DFT results

[DFT-HSE06] Sc2Se (scandium selenide) (P63/mmc, no. 194): calculated band gap = 0.00 eV
[N12] SnGe13 (P1): N(E) within ~0.4 eV of E_F = 0.045 states/eV per atom